AgZrO(AsO4) in C2/c by DFT-r2SCAN (remark: has imaginary modes) → softest phonon mode frequency (negative if unstable) -28 cm-1, max. phonon frequency 924 cm-1
Pd₃V₂S₈ in P-3m1, holes in the valence band by r²SCAN + SOC (remark: The undoped crystal's own electrons and holes change the coefficient by 10 μV/K or more up to 10¹⁹ per cm³ at 900 K, and the second set's often at heavier doping and lower temperature too. Those values hang on the gap, and on giving electrons and holes the same relaxation time. r2SCAN usually makes a gap too narrow. HSE06 gives these bands a gap of 1.71 eV) → Seebeck coefficient (1e+18 cm⁻³ doping, 900 K) 71 μV K⁻¹, Seebeck coefficient (1e+19 cm⁻³ doping, 900 K) 570 μV K⁻¹, Seebeck coefficient (1e+20 cm⁻³ doping, 900 K) 405 μV K⁻¹, Seebeck coefficient (1e+21 cm⁻³ doping, 900 K) 212 μV K⁻¹
Cu2WTe4 in P-42m, at 300 K by r²SCAN+rVV10 → κph ∥ a 4.3 W/(m K), lattice thermal conductivity along [010] 4.3 W/(m K), lattice thermal conductivity along the c axis 1.0 W/(m K)
VB₄O₇ in Cmcm by r²SCAN+U → averaged V self-IFC 247 N/m, averaged B self-IFC 489 N/m, averaged O self-IFC 423 N/m